HfTa11Si24 (space group C2) by DFT (r2SCAN) => formation energy -0.46 eV/atom
Dy2Ir3Al9 (space group Cmcm) by DFT (r2SCAN) => formation energy -0.95 eV/atom
Hf2TiO6 (space group Pbcn) by DFT (r2SCAN) => formation energy -3.62 eV/atom
Mg3Zn12SnTe16 (space group I-4m2) by HSEsol => formation energy -0.59 eV/atom
Ag5Ga2 (space group C2/c) by r²SCAN+rVV10 => formation energy 0.00 eV/atom
Y3H2 (space group P63/mmc) by r²SCAN+rVV10 => formation energy -0.47 eV/atom
Hf8BC7 (space group Fm-3m) by DFT (r2SCAN) => formation energy -1.00 eV/atom
Ca8La8Mn7Fe8TiO48 (space group P1) by r²SCAN+U => formation energy -2.77 eV/atom